Relaxed structures from a DFT study of an extra H atom in amorphous Ta50Si20N30

They can include metastable forms, forms that only their symmetry keeps from distorting, and reference structures, such as a clean host or a free molecule. Many lattices were held, and may come from another functional. Learned potentials proposed many of the starting structures, and made any amorphous part.

A cell of the glass with one added H atom (1 H, 33 N, 22 Si and 55 Ta atoms), relaxed in r2SCAN:
111
Lattice="11.2276 -0.3116 0.0634 -0.3154 11.6392 0.0627 0.0642 0.0625 11.3878" pbc="T T T"
Ta 8.281 5.641 0.135
Si 3.451 6.872 0.11
Ta 6.343 11.045 0.177
Ta 1.005 1.769 0.256
Si 3.435 2.674 0.276
Si 7.619 3.105 0.38
Si 9.029 1.09 0.469
Ta 10.557 7.252 0.627
H 1.768 9.711 1.011
Ta 5.437 8.082 1.25
N 0.252 0.042 1.28
Ta 10.17 3.527 1.286
Ta 4.283 0.445 1.546
N 7.156 9.437 1.487
N 9.758 5.501 1.556
Ta 9.19 10.27 1.653
Ta 5.416 3.022 1.884
Ta 1.895 7.898 1.952
N 0.497 2.682 2.058
Si 6.569 5.458 2.072
Si 1.413 5.254 2.253
Ta 3.992 5.538 2.356
Ta 1.423 10.949 2.544
Ta 7.792 1.821 2.643
Ta 2.482 2.738 2.633
Si 3.911 9.649 2.626
Ta 7.978 7.774 2.813
Ta 10.517 0.83 2.937
N 5.752 1.129 2.946
Si 10.797 8.688 2.991
Ta 6.308 10.769 2.974
N 7.001 3.953 3.066
N 8.612 -0.161 3.222
N 9.526 2.745 3.22
N 3.011 0.834 3.331
Ta 10.728 6.181 3.442
N 4.179 3.632 3.555
Si 5.614 7.008 3.748
Ta 0.114 3.688 3.965
Ta 8.642 4.38 4.283
N 8.772 6.417 4.336
Si 2.171 6.575 4.266
Ta 4.543 1.675 4.64
Si 3.056 8.762 4.731
Ta 1.402 0.989 4.828
Ta 5.77 4.377 4.797
Si 7.062 9.142 4.848
Si 0.859 10.015 4.896
N 10.541 0.651 5.185
Ta 8.554 0.065 5.276
Ta 2.915 4.323 5.294
Ta 9.638 8.202 5.296
Si 7.186 2.245 5.487
N -0.156 7.099 5.578
N 10.102 3.652 5.71
Ta 7.258 6.629 5.924
N 3.052 1.084 6.068
N 4.583 3.248 6.147
Si 4.477 6.25 6.053
Ta 0.35 5.291 6.335
Si 5.591 11.333 6.293
Ta 5.073 8.666 6.587
Ta 2.797 10.64 6.633
Ta 10.7 10.783 6.89
Ta 10.39 1.879 7.008
Ta 8.495 4.073 7.055
N 2.043 4.305 7.104
Ta 0.636 8.32 7.122
N 9.859 8.848 7.24
Ta 7.749 9.632 7.288
N 9.099 0.036 7.396
Si 1.681 1.198 7.372
N 8.848 6.085 7.391
Ta 4.451 1.587 7.488
N 6.619 7.842 7.744
Ta 5.622 4.162 7.788
Ta 7.482 1.417 7.922
N 1.169 6.57 8.06
N 10.599 3.893 8.16
Si 3.2 8.83 8.294
Ta 3.132 5.721 8.37
Ta 1.237 3.307 8.752
Ta 7.396 6.3 8.824
Si 1.367 10.262 8.791
N 5.258 5.845 8.903
Ta 5.071 10.869 8.925
Ta 10.482 5.834 9.006
Si 0.271 0.813 9.258
Ta 10.237 8.832 9.302
N 8.246 9.593 9.304
Si 3.692 3.403 9.408
Ta 9.088 -0.096 9.548
Si 7.458 3.717 9.493
Ta 5.099 7.822 9.542
N 6.995 0.435 9.701
Ta 2.923 0.793 9.751
Ta 9.805 2.766 9.873
N 9.113 7.037 9.997
Ta 1.588 7.734 9.971
Ta 5.598 1.974 10.315
N 5.795 9.43 10.61
N 0.333 6.252 10.694
N 4.659 -0.01 10.821
N 0.358 3.608 10.812
Ta 5.396 5.089 10.943
N 6.623 6.911 10.9
Ta 7.869 8.614 11.026
Ta 1.886 4.954 11.151
Ta 0.564 10.477 11.15
Ta 3.492 9.689 11.342
N 9.906 9.187 11.408

A cell of the glass with one added H atom (1 H, 33 N, 22 Si and 55 Ta atoms), relaxed in r2SCAN:
111
Lattice="11.1464 -0.1186 0.0235 -0.1181 11.4446 0.0255 0.0248 0.0276 11.6872" pbc="T T T"
Ta 9.373 7.163 0.137
Si -0.111 11.014 0.254
Ta 7.427 1.115 0.363
N 1.701 6.68 0.496
Si 7.133 3.736 0.566
Ta 2.437 0.15 0.693
Si 3.682 4.891 0.82
Ta 4.783 2.438 0.87
Ta 6.647 7.653 0.899
Ta 8.651 10.065 0.881
Si 5.115 11.229 0.912
Ta 9.716 3.094 0.971
N 9.957 5.319 0.971
N 2.57 9.322 1.079
Ta 3.594 7.423 1.411
Ta 1.886 3.289 1.741
H 8.363 7.23 1.72
Si 10.494 8.768 2.095
N 7.166 9.257 2.069
Ta 0.377 6.398 2.256
Ta 5.738 5.1 2.375
Si 9.031 0.815 2.46
Ta 0.505 1.039 2.499
Ta 8.499 5.509 2.546
N 5.422 7.371 2.535
Si 3.968 0.799 2.855
Ta 1.738 9.262 2.875
N 2.283 11.408 2.938
Ta 7.251 2.738 3.032
N 9.212 3.572 2.988
Ta 6.598 11.041 2.996
Si 11.062 3.89 3.221
N 2.194 7.303 3.163
Ta 2.811 5.293 3.407
Si 4.296 3.052 3.472
Si 9.718 7.417 3.977
Ta 7.212 8.338 3.965
N 4.799 11.336 4.024
Si 4.956 6.863 4.15
Ta 9.788 10.178 4.128
N 7.734 10.195 4.654
Si 7.02 5.526 4.751
N 2.626 9.463 4.841
Ta 1.562 3.041 4.937
Ta 1.424 11.372 4.9
Si 10.585 1.319 4.97
Ta 9.166 3.603 5.076
Ta 4.658 9.57 5.056
Ta 0.209 5.833 5.165
Ta 8.079 0.757 5.368
Ta 2.825 7.248 5.386
N 2.35 5.051 5.465
N 0.001 9.934 5.574
Ta 4.853 1.258 5.654
N 2.667 1.411 5.689
Si 6.689 3.042 5.723
Ta 4.549 4.635 5.66
N 0.945 7.421 6.333
N 6.407 -0.052 6.39
Ta 5.909 7.296 6.437
Si 9.166 5.729 6.514
Ta 10.18 8.099 6.533
Ta 1.725 9.411 6.76
Ta 7.66 9.77 6.9
Si 10.819 3.914 6.981
Ta 10.343 11.052 7.132
Si 9.239 2.13 7.388
Ta 2.101 4.682 7.521
Ta 2.325 0.965 7.629
Ta 7.024 4.847 7.575
Si 3.749 7.918 7.732
Ta 4.906 10.397 7.72
N 4.518 1.044 7.882
Ta 6.763 1.369 7.995
Si 7.935 7.373 8.038
N 0.125 9.29 8.147
N 2.752 10.495 8.065
Ta 4.483 3.111 8.176
Si 4.627 5.715 8.171
Ta 1.184 7.272 8.538
N 2.36 2.826 8.573
N 8.855 10.542 8.607
N 0.458 0.672 8.693
N 6.452 3.308 8.887
Ta 9.749 5.717 9.016
Ta 0.205 2.775 9.078
N 1.781 5.413 9.539
Ta 5.66 7.865 9.459
Ta 9.663 8.746 9.452
Ta 1.276 10.431 9.639
N 5.271 9.94 9.765
Ta 8.291 3.083 9.892
Ta 7.283 10.381 9.949
Ta 9.836 0.532 10.004
N 7.501 1.06 9.954
N 2.143 8.492 10.035
Ta 4.958 0.634 10.189
Si 7.549 6.046 10.24
N 10.888 7.002 10.25
N 10.123 3.984 10.251
N 3.009 0.001 10.388
Ta 5.506 4.54 10.394
N 4.469 2.627 10.467
Ta 2.651 3.661 10.475
Ta 3.249 6.692 10.489
N 8.12 8.786 11.042
Ta 3.701 9.474 11.026
Ta 0.45 5.22 11.243
N 4.966 7.798 11.459
Si 0.69 2.048 11.564
Ta 0.785 8.469 11.663

A cell of the glass with one added H atom (1 H, 33 N, 22 Si and 55 Ta atoms), relaxed in r2SCAN:
111
Lattice="11.1621 -0.0976 -0.174 -0.0972 11.5372 -0.1223 -0.1729 -0.1201 11.6231" pbc="T T T"
Ta 2.71 11.364 0
Ta 9.135 2.027 0.145
N 5.485 7.925 0.317
N 6.861 5.201 0.403
Ta 3.477 8.632 0.4
Ta 6.294 3.13 0.511
N 4.222 4.118 0.657
Si 0.368 2.888 0.947
Ta 5.05 6.017 0.896
Si 9.83 4.734 1.003
N 9.129 0.147 1.068
N 2.974 6.744 1.249
Ta 0.281 0.181 1.431
Ta 2.229 4.803 1.37
Si 1.002 9.254 1.369
Ta 6.927 0.239 1.601
Ta 3.84 2.229 1.612
Ta 9.034 9.666 1.708
N 2.224 0.981 1.824
Ta 10.463 7.114 1.942
Si 4.576 10.438 1.956
N 8.351 7.748 2.098
Ta 6.297 8.454 2.228
N 5.825 2.151 2.345
Si 8.569 3.24 2.308
Ta 7.672 5.779 2.281
N 5.651 6.419 2.666
N 2.947 3.561 2.9
Ta 2.094 7.535 2.966
H 7.717 0.894 3.141
Ta 9.57 0.9 3.078
Ta 1.23 2.441 3.318
Ta 2.669 11.443 3.41
Si 5.191 0.886 3.515
Si 0.295 5.157 3.558
N 0.496 0.428 3.677
N 9.274 10.192 3.676
Ta 0.165 9.851 3.799
Si 6.54 10.393 3.884
Ta 6.641 3.492 4.05
Ta 8.624 8.126 4.24
N 2.266 9.477 4.152
N 3.545 6.954 4.424
Ta 4.247 9.001 4.356
N 4.96 4.451 4.481
Ta 3.011 4.885 4.459
Si 0.069 7.427 4.59
Si 8.299 5.449 4.727
Ta 5.793 6.489 4.71
Ta 9.538 3.171 4.918
N 5.771 1.77 4.999
N 9.287 1.107 5.157
Si 2.822 1.476 5.497
Si 0.942 3.646 5.562
Ta 8.784 10.67 5.681
Ta 0.253 1.03 5.794
Ta 4.942 11.384 5.8
Si 6.799 8.915 6.033
N 0.026 10.526 5.996
Ta 10.574 5.693 6.058
Ta 2.423 7.349 6.232
Ta 4.725 3.232 6.255
Ta 2.354 10.422 6.253
Ta 7.362 1.673 6.386
Si 8.314 6.977 6.533
Ta 10.851 8.595 6.752
N 8.843 3.076 6.953
Ta 7.279 4.51 7.04
Si 4.654 5.845 7.076
Ta 4.589 8.693 7.303
Ta 2.391 4.569 7.443
N 8.538 0.453 7.567
N 5.67 0.78 7.645
Ta 10.852 3.373 7.662
N 0.165 1.354 7.968
Ta 2.293 1.538 8.023
Ta 6.925 10.681 8.035
N 3.809 3.044 8.131
N 2.24 11.08 8.212
Si 0.947 6.659 8.3
Si 8.75 8.847 8.341
Ta 10.098 11.159 8.269
Ta 6.692 7.165 8.483
Ta 9.643 6.316 8.669
N 0.174 9.649 8.726
Ta 8.618 2.241 8.878
Ta 4.221 11.181 8.874
Ta 5.801 2.398 9.001
Ta 2.099 9.144 8.957
N 1.383 3.386 9.159
N 9.624 4.213 9.18
Si 5.507 4.979 9.235
N 4.829 7.892 9.207
Ta 3.35 6.484 9.333
N 9.639 0.814 10.027
Ta 3.304 3.719 10.136
Ta 0.476 1.596 10.225
Ta 7.875 4.857 10.283
Ta 5.704 9.184 10.439
N 3.546 9.845 10.414
N 7.465 2.816 10.504
Si 8.1 8.013 10.495
Ta 10.725 9.192 10.517
Si 6.334 0.228 10.628
Ta 0.169 4.452 10.645
Ta 8.476 10.634 10.646
Si 4.244 1.418 10.845
N 2.121 5.278 10.809
N 0.654 11.238 10.859
Si 9.779 6.578 11.165
Ta 1.171 7.004 11.331
